First-principles data

sodium titanium oxide (Na₄Ti₁₁O₂₄) (C2/m)
functional: r2SCAN
formation energy per atom: -3.14 eV/atom

potassium silver oxide (K₃AgO₂) (Ibam)
functional: r2SCAN
calculated band-gap energy: 2.24 eV

rhombohedral BaTiO3 (R3m)
functional: DD-r2SCANH with spin-orbit coupling
calculated band-gap energy: 4.31 eV
measured: BaTiO3 (perovskite, P4mm): band gap 3.3 eV (approximate)

rock salt scandium phosphide
functional: r2SCAN
bulk resistivity at room temperature: 15.6 uOhm cm